Computed values

Crystal, System, Method, IAO partial charge of the most negatively charged donor atom [e], Maximum hydrogen IAO charge [e]
aqueous C6H22N4⁴⁺, "singlet, protonated at amine N ×4; ligand, in any protonation state: triethylenetetramine", ωB97M-V/SMD//B3LYP-D4 with no outer waters, -0.46, 0.400
HF(aq), singlet, ωB97M-V/SMD//B3LYP-D4 with no outer waters, -0.51, 0.511